Crystal; Symmetry; System; Functional; Remark; Surface energy [J/m^2]
ordered Ba0.75Ca0.25; P-6m2; (11-20) face, 8.4 Å thick layer; DFT-PBEsol; doubtful: a label or description may not fit the structure that was computed; 0.39
Y3Pd2Zn; P-3m1; (10-10) face, 4.3 Å thick layer; AM05; doubtful: it includes the strain energy of another functional's geometry; 1.39
Ga2Sn2Bi; P4/mbm; (100) surface, 8.5 Å film; r2SCAN+SOC; doubtful: it includes the strain energy of another functional's geometry; 0.35
Mg4La2NiAu; Amm2; (110) surface, 9.7 Å film; DFT-r2SCAN; -; 1.16
CrAl12; Im-3; (0 0 1) face, 3.7 Å thick layer; rVV10; doubtful: it includes the strain energy of another functional's geometry; 1.20
NpRh2Ge2; I4/mmm; (1 0 0) face, 6.1 Å thick layer; DFT (LDA); doubtful: it includes the strain energy of another functional's geometry; 1.99
niobium(III) oxide; R-3; (10-11) face, 12.5 Å thick layer; vdW-DF3-opt2; doubtful: it includes the strain energy of another functional's geometry; 1.00
Ca2RuH6; Fm-3m; (1 1 1) face, 12.3 Å thick layer; MACE-MPA-0 (machine-learned potential); -; 0.58
UCoAl; P-62m; (10-10) face, 22.3 Å thick layer; DFT-PBEsol; -; 2.06
BeTl2GeTe4; I-42m; (0 0 1) face, 9.8 Å thick layer; DFT-PBEsol; -; 0.57
BaMgSnAs2; Cmc21; (1 0 0) face, 9.1 Å thick layer; WC; doubtful: it includes the strain energy of another functional's geometry; 0.68
TiAg2Cu3Al4; Cm; (0 1 0) face, 8.3 Å thick layer; DFT-r2SCAN; -; 1.15